When substitutional S–V_Al pair diffusion along the Σ3 (112)[1-10] symmetric tilt grain boundary in CsCl-type NiAl is calculated with DFT (PBEsol) (remark: not checked against measurements; may depend on the cell's width; the defect's lowest form includes an antisite, and might come apart), the segregation energy from the same defect in bulk NiAl (negative if bound) is -0.69 eV.

We ran r2SCAN meta-GGA on diffusion of the Ni self-interstitial along the coincidence interface of NiAl(110) with N-terminated wurtzite AlN(000-1) (matched at 8:11 surface cells, rotated by 12.4°, AlN strained by 3.7% and -2.7%) (remark: this method missed its lab check; an idealized interface) and found that its segregation energy from the same defect in bulk NiAl (negative if bound) is -3.43 eV.